Simulation summary

Within optB88-vdW, AlAsSe3 in Cmc21 is found to have an E_form of -0.49 eV per atom.